When H2O on the TiN(111) surface with a full monolayer of O substituting for the next N layer (coverage 1.08 per nm², intact) is calculated with r2SCAN+rVV10 (remark: an idealized termination), the shortest bond from adsorbate O to surface Ti is 2.30 Å and the largest change in O-H bond length on adsorption is 0.005 Å.

When OH on chlorinated rutile TiO2(110) (2.6 terminal Cl and 2.6 bridging Cl per nm²) (coverage 0.87 per nm², intact) is calculated with r2SCAN+rVV10 (remark: a bond of the surface opens), the shortest bond from adsorbate O to surface Ti is 1.96 Å, the shortest hydrogen bond (O-H···Cl, from the adsorbate's H to the acceptor) is 2.32 Å and the largest change in O-H bond length on adsorption is 0.003 Å.

When AcOH/Ti(0001) (clean surface) (coverage 0.84 per nm², intact) is calculated with vdW-DF2 (remark: at best metastable, as a reacted form is lower in r2SCAN+rVV10), the shortest bond from adsorbate O to surface Ti is 2.08 Å.

We ran vdW-DF2 on atomic O adsorbed on the clean TiC(100) surface (coverage 0.82 per nm²) and found that its shortest bond from adsorbate O to surface Ti is 2.16 Å.

When N2O adsorbed on bare TiSi2(001), Strukturbericht type C54 (coverage 0.64 per nm², intact) is calculated with rev-vdW-DF2 (remark: the thin slab distorts; the surface is metastable, as it has a lower form; at best metastable, as a reacted form is lower in r2SCAN+rVV10), the shortest bond from adsorbate O to surface Ti is 1.93 Å.